DFT results

According to r2SCAN+rVV10, Tl2Mg3Te4 (space group P-3m1, #164) has a modulus of rigidity (G) of 14 GPa and an elastic modulus (E) of 35 GPa.

At the DFT-PBEsol level, ordered ZnHf0.5Ti0.5N2 (space group Pc, #7) shows a modulus of rigidity (G) of 80 GPa and an elastic modulus (E) of 211 GPa.